Relaxed structures from a DFT study of these cases:
- the reaction Al(THF)* + THF(g) → Al(THF)2* at a top Al atom (originally bonded to 6 F) on α-AlF3(01-12) at its sixfold site
- the reaction Al(THF)2* + 3 F* → Al vacancy + AlF3(THF)2(g) at a top Al atom (originally bonded to 6 F) on α-AlF3(01-12) at its sixfold site
- the reaction Al* + 3 F* → Al vacancy + AlF3(g) at a top Al atom (originally bonded to 6 F) on α-AlF3(01-12) at its sixfold site
- the reaction Al* + 3 F* + 2 THF(g) → Al vacancy + AlF3(THF)2(g) at a top Al atom (originally bonded to 6 F) on α-AlF3(01-12) at its sixfold site
- the vacancy left by removing a top Al atom (originally bonded to 6 F) and 3 F on α-AlF3(01-12) at its sixfold site
- the etch reaction AlF3(s) + 2 THF(g) → AlF3(THF)2(g) of bulk AlF3 (R-3c)
- a top Al atom (originally bonded to 6 F) carrying 1 THF on α-AlF3(01-12) at its sixfold site
- a top Al atom (originally bonded to 6 F) carrying 2 THF on α-AlF3(01-12) at its sixfold site

They can include metastable forms and reference structures, such as a clean host or a free molecule. Learned potentials proposed many of the starting structures, and made any amorphous part.

A slab (Al48C8F144H16O2), relaxed in r2SCAN+rVV10 with the first 56 atoms held:
218
Lattice="13.872 0 0 0.5614 13.8607 0 0 0 30" pbc="T T F"
F 6.68 0.451 6
F 13.616 0.451 6.001
F 3.353 3.916 6
F 10.285 3.914 6.001
F 6.958 7.379 6.001
F 13.898 7.383 6
F 3.633 10.847 6
F 10.57 10.849 6
F 1.965 0.369 7.363
F 8.901 0.369 7.363
F 3.991 1.794 7.396
F 10.927 1.794 7.397
F 5.574 3.834 7.363
F 12.509 3.834 7.362
F 0.663 5.26 7.395
F 7.6 5.259 7.396
F 2.246 7.3 7.363
F 9.181 7.299 7.362
F 4.272 8.725 7.396
F 11.207 8.725 7.395
F 5.854 10.765 7.363
F 12.791 10.765 7.363
F 0.944 12.19 7.396
F 7.88 12.19 7.396
Al 0.153 0.141 7.579
Al 7.089 0.141 7.579
Al 3.762 3.606 7.579
Al 10.697 3.606 7.58
Al 0.434 7.072 7.579
Al 7.37 7.071 7.579
Al 4.042 10.536 7.579
Al 10.978 10.537 7.579
Al 3.605 0.18 7.966
Al 10.541 0.18 7.967
Al 0.277 3.646 7.966
Al 7.214 3.645 7.967
Al 3.886 7.111 7.966
Al 10.822 7.111 7.965
Al 0.559 10.576 7.966
Al 7.494 10.576 7.966
F 6.93 1.913 8.076
F 13.866 1.913 8.076
F 2.002 3.298 8.083
F 8.938 3.297 8.086
F 3.603 5.378 8.076
F 10.539 5.378 8.075
F 5.611 6.763 8.085
F 12.546 6.763 8.082
F 7.211 8.843 8.075
F 14.147 8.843 8.077
F 2.283 10.227 8.084
F 9.219 10.228 8.083
F 3.883 12.308 8.076
F 10.819 12.308 8.077
F 5.891 13.693 8.084
F 12.827 13.693 8.084
F 4.137 3.348 9.426
F 11.064 3.374 9.444
F 0.811 6.781 9.413
F 7.745 6.815 9.429
F 11.346 10.231 9.417
F 4.441 10.268 9.418
F 1.104 13.738 9.446
F 7.991 13.753 9.431
F 3.33 0.602 9.628
F 10.259 0.601 9.613
F 6.905 4.085 9.613
F 13.838 4.063 9.615
F 3.568 7.539 9.617
F 10.51 7.499 9.632
F 7.18 11 9.615
F 14.09 11.031 9.586
F 0.942 8.926 10.796
F 2.425 10.988 10.805
F 11.518 12.367 10.788
F 12.426 0.586 10.883
F 0.687 2.004 10.922
F 7.591 2.037 10.897
F 2.125 4.072 10.863
F 9.065 4.083 10.929
F 4.26 5.497 10.901
F 5.726 7.55 10.893
F 12.662 7.507 10.887
F 7.875 8.955 10.87
F 9.352 10.986 10.9
F 4.577 12.419 10.907
F 5.47 0.62 10.976
F 11.192 5.47 11.006
Al 3.868 3.749 11.141
Al 0.544 7.194 11.116
Al 7.482 7.226 11.141
Al 4.17 10.684 11.124
Al 11.113 10.679 11.132
Al 0.274 0.263 11.194
Al 7.231 0.286 11.174
Al 10.811 3.705 11.193
Al 0.413 3.732 11.345
Al 7.34 3.766 11.346
Al 0.706 10.659 11.255
Al 7.635 10.689 11.345
Al 10.702 0.234 11.37
Al 3.749 0.292 11.381
Al 4.015 7.224 11.353
Al 10.949 7.211 11.382
F 9.484 13.771 11.534
F 10.423 2.017 11.595
F 3.483 2.056 11.631
F 5.579 3.449 11.608
F 12.545 3.403 11.606
F 7.082 5.541 11.604
F 14.045 5.507 11.616
F 2.259 6.908 11.624
F 3.765 8.989 11.618
F 10.721 8.979 11.632
F 12.842 10.31 11.572
F 5.874 10.354 11.625
F 7.363 12.438 11.61
F 14.35 12.39 11.623
F 2.571 13.798 11.621
F 9.193 6.916 11.651
F 7.056 0.762 12.94
F 3.535 4.218 12.886
F 7.173 7.719 12.891
F 14.096 7.697 12.857
F 1.223 10.263 12.929
F 3.818 11.152 12.872
F 10.835 11.151 12.896
F 13.897 0.672 12.952
F 10.534 4.059 12.975
F 11.579 13.74 12.98
F 4.113 0.042 13.125
F 0.842 3.491 13.057
F 7.679 3.557 13.064
F 4.396 6.961 13.09
F 11.332 7.003 13.136
F 8.024 10.357 13.059
F 13.032 11.029 14.082
F 12.67 4.243 14.235
F 1.347 12.464 14.224
F 8.002 12.533 14.202
F 5.653 4.187 14.426
F 0.936 5.639 14.447
F 7.8 5.689 14.444
F 2.371 7.618 14.411
F 4.49 9.102 14.415
F 5.985 11.009 14.439
F 2.117 0.655 14.517
F 4.223 2.184 14.521
Al 3.918 3.918 14.54
Al 0.641 7.358 14.49
Al 7.572 7.419 14.54
F 9.335 7.602 14.523
F 11.507 9.131 14.531
Al 4.252 10.839 14.509
Al 11.308 10.865 14.537
Al 7.292 0.412 14.644
Al 0.887 10.778 14.598
Al 0.379 0.352 14.667
Al 10.937 3.936 14.676
Al 7.793 10.879 14.849
Al 0.462 3.854 14.852
Al 7.429 3.907 14.89
Al 4.133 7.359 14.915
Al 3.86 0.422 14.973
F 7.069 2.146 15.037
F 9.203 3.664 15.042
Al 11.099 7.371 14.972
F 13.138 13.595 14.978
F 0.131 2.067 15.054
F 2.288 3.597 15.127
F 5.935 7.135 15.144
F 0.517 9.056 15.085
F 2.602 10.5 15.129
F 9.636 10.748 15.052
F 5.643 0.104 15.166
F 3.798 5.576 15.159
F 10.809 5.6 15.233
F 12.918 7.086 15.15
F 7.519 9.069 15.162
F 4.117 12.45 15.171
F 8.743 0.344 15.46
F 11.363 2.618 15.591
F 11.733 11.801 16.021
F 14.206 11.34 16.183
F 7.555 11.316 16.448
F 13.997 4.232 16.453
F 7.149 4.297 16.497
F 3.795 7.801 16.497
F 0.917 13.733 16.529
F 3.596 0.759 16.59
F 10.885 7.81 16.579
Al 13.198 12.832 16.6
H 9.585 2.027 17.165
H 12.82 2.019 17.221
H 10.259 13.49 17.253
O 11.643 0.32 17.385
H 12.962 9.378 17.542
C 10.298 0.191 17.961
C 12.303 1.494 18.015
H 1.371 9.69 18.012
C 9.881 1.627 18.132
H 11.226 3.34 18.338
H 11.46 11.13 18.272
H 1.527 12.074 18.257
O 13.327 12.047 18.369
C 11.165 2.296 18.64
C 13.126 9.71 18.566
H 13.013 1.106 18.749
H 9.05 1.729 18.829
C 0.737 10.07 18.812
C 12.389 11.008 18.821
C 0.767 11.599 18.871
H 10.958 13.529 18.919
H 12.767 8.918 19.222
H 11.22 2.248 19.728
H 1.102 9.653 19.749
H 12.22 11.193 19.884
H 0.834 11.975 19.893

A slab (Al48C8F144H16O2), relaxed in r2SCAN+rVV10 with the first 56 atoms held:
218
Lattice="13.872 0 0 0.5614 13.8607 0 0 0 30" pbc="T T F"
F 6.68 0.451 6
F 13.616 0.451 6.001
F 3.353 3.916 6
F 10.285 3.914 6.001
F 6.958 7.379 6.001
F 13.898 7.383 6
F 3.633 10.847 6
F 10.57 10.849 6
F 1.965 0.369 7.363
F 8.901 0.369 7.363
F 3.991 1.794 7.396
F 10.927 1.794 7.397
F 5.574 3.834 7.363
F 12.509 3.834 7.362
F 0.663 5.26 7.395
F 7.6 5.259 7.396
F 2.246 7.3 7.363
F 9.181 7.299 7.362
F 4.272 8.725 7.396
F 11.207 8.725 7.395
F 5.854 10.765 7.363
F 12.791 10.765 7.363
F 0.944 12.19 7.396
F 7.88 12.19 7.396
Al 0.153 0.141 7.579
Al 7.089 0.141 7.579
Al 3.762 3.606 7.579
Al 10.697 3.606 7.58
Al 0.434 7.072 7.579
Al 7.37 7.071 7.579
Al 4.042 10.536 7.579
Al 10.978 10.537 7.579
Al 3.605 0.18 7.966
Al 10.541 0.18 7.967
Al 0.277 3.646 7.966
Al 7.214 3.645 7.967
Al 3.886 7.111 7.966
Al 10.822 7.111 7.965
Al 0.559 10.576 7.966
Al 7.494 10.576 7.966
F 6.93 1.913 8.076
F 13.866 1.913 8.076
F 2.002 3.298 8.083
F 8.938 3.297 8.086
F 3.603 5.378 8.076
F 10.539 5.378 8.075
F 5.611 6.763 8.085
F 12.546 6.763 8.082
F 7.211 8.843 8.075
F 14.147 8.843 8.077
F 2.283 10.227 8.084
F 9.219 10.228 8.083
F 3.883 12.308 8.076
F 10.819 12.308 8.077
F 5.891 13.693 8.084
F 12.827 13.693 8.084
F 4.147 3.337 9.414
F 11.087 3.321 9.407
F 0.8 6.831 9.435
F 7.746 6.782 9.413
F 11.35 10.26 9.421
F 1.136 13.738 9.395
F 4.373 10.311 9.477
F 8.021 13.751 9.485
F 3.337 0.594 9.624
F 10.202 0.595 9.616
F 6.902 4.036 9.62
F 13.831 4.109 9.601
F 3.567 7.523 9.614
F 10.505 7.543 9.613
F 7.178 11.002 9.61
F 14.116 10.998 9.615
F 12.406 0.639 10.702
F 0.706 2.062 10.788
F 11.209 5.475 10.841
F 7.878 8.916 10.846
F 9.072 4.023 10.86
F 2.141 4.099 10.873
F 4.281 5.476 10.87
F 5.73 7.508 10.876
F 12.66 7.53 10.897
F 9.334 10.97 10.858
F 11.5 12.401 10.869
F 5.488 0.58 11.032
F 7.618 1.984 10.966
F 0.915 8.974 10.966
F 2.383 11.013 10.977
F 4.535 12.42 10.985
Al 0.274 0.333 11.091
Al 3.891 3.748 11.124
Al 10.831 3.73 11.106
Al 7.478 7.189 11.124
Al 11.071 10.669 11.133
Al 0.544 7.22 11.158
Al 7.262 0.242 11.25
Al 10.756 0.271 11.332
Al 7.356 3.723 11.346
Al 0.43 3.763 11.321
Al 10.947 7.199 11.344
Al 7.614 10.642 11.337
Al 4.14 10.669 11.262
Al 3.734 0.291 11.36
Al 4.013 7.204 11.356
Al 0.655 10.733 11.358
F 1.968 0.013 11.62
F 10.484 2.027 11.626
F 3.486 2.06 11.584
F 5.604 3.413 11.612
F 12.55 3.423 11.593
F 7.113 5.485 11.601
F 14.029 5.51 11.615
F 2.254 6.879 11.607
F 9.198 6.869 11.6
F 3.752 8.946 11.621
F 10.699 8.965 11.632
F 5.878 10.321 11.593
F 12.773 10.374 11.608
F 7.423 12.402 11.648
F 14.276 12.51 11.559
F 9.583 13.803 11.686
F 13.735 0.923 12.741
F 10.519 4.227 12.823
F 3.604 4.175 12.871
F 7.17 7.626 12.865
F 14.084 7.609 12.911
F 10.727 11.155 12.886
F 7.069 0.639 13.04
F 0.812 3.478 13.048
F 8.007 10.293 13.028
F 3.896 11.047 12.999
F 12.035 13.833 12.991
F 4.03 0.123 13.112
F 7.742 3.478 13.069
F 4.381 6.871 13.063
F 11.307 6.878 13.068
F 0.894 10.587 13.104
Al 12.783 0.599 14.197
F 11.491 2.155 14.234
F 6.005 11.029 14.326
F 8.219 12.423 14.337
F 4.401 2.131 14.417
Al 10.998 3.838 14.423
F 12.71 4.21 14.388
F 7.873 5.566 14.442
F 2.344 7.524 14.415
F 4.4 8.996 14.374
F 11.425 8.975 14.374
F 14.277 12.934 14.439
F 9.341 0.551 14.545
Al 3.992 3.844 14.516
F 5.755 4.091 14.534
Al 7.525 7.303 14.519
F 9.28 7.513 14.464
Al 11.024 10.677 14.513
F 12.732 10.987 14.524
F 0.913 5.567 14.625
Al 0.62 7.339 14.57
Al 7.524 0.29 14.745
Al 4.242 10.764 14.832
Al 4.088 0.365 14.894
F 13.851 1.865 14.95
Al 0.542 3.717 14.877
Al 7.545 3.814 14.879
Al 4.107 7.312 14.912
Al 11.051 7.262 14.903
Al 7.662 10.72 14.852
Al 0.662 10.938 14.897
F 2.341 3.419 15.029
F 9.39 3.453 15.002
F 9.437 10.216 15.029
F 2.413 10.781 14.989
F 4.128 12.577 15.014
F 7.307 2.032 15.117
F 3.793 5.461 15.11
F 10.771 5.463 15.119
F 5.91 6.935 15.086
F 12.855 7.007 15.132
F 7.335 8.927 15.13
F 0.475 9.026 15.104
F 5.79 0.079 15.244
F 10.752 12.169 15.421
F 11.759 0.161 15.621
F 3.133 0.928 16.124
Al 10.596 13.84 16.151
F 4.58 10.498 16.439
F 8.796 13.818 16.435
F 0.21 3.878 16.511
F 7.405 4.177 16.515
F 3.79 7.552 16.525
F 10.787 7.677 16.508
F 7.569 11.175 16.461
F 14.256 11.271 16.513
H 12.313 2.036 16.86
O 10.254 1.675 17.016
H 11.357 4.233 17.206
H 8.304 2.29 17.374
H 12.906 12.62 17.425
H 11.875 10.424 17.548
H 9.241 11.692 17.549
C 11.532 2.124 17.606
O 10.879 12.986 17.825
C 9.215 2.17 17.947
C 11.23 3.537 18.038
H 9.19 4.322 18.119
C 12.196 12.439 18.225
C 9.808 12.096 18.385
H 11.748 1.468 18.453
C 9.763 3.482 18.504
C 11.918 10.983 18.487
H 9.091 1.403 18.714
H 11.922 3.863 18.813
H 9.158 12.733 18.982
H 10.023 10.083 19.123
H 12.698 10.529 19.097
H 12.493 12.967 19.134
C 10.553 11.033 19.168
H 9.691 3.486 19.591
H 10.664 11.321 20.216
